Calculated properties

An isolated sheet of GeBi2Te4 was studied in DFT (PBEsol), where its electron effective mass equals 0.09 m₀.